Formula	Space group	System	Functional	Computed band gap [eV]
Li2HPS4	P1	-	HSE	3.70
V4N	Pm-3m, #221	(110)-plane biaxial strain: +1%, cell clamped out of plane	HSE	0.00